{"compound": "HfMnCu3Zn", "space_group": "R3m", "method": "LDA", "remark": "not the ground state; doubtful: it includes the strain energy of another functional's geometry", "mixing energy relative to HfCu4Zn and HfMn4Zn in the F-43m structure [meV per atom]": 197.3}
{"compound": "HfMn2Cu2Zn", "space_group": "#44", "method": "LAK", "remark": "doubtful: it includes the strain energy of another functional's geometry", "mixing energy relative to HfCu4Zn and HfMn4Zn in the F-43m structure [meV per atom]": 134.7}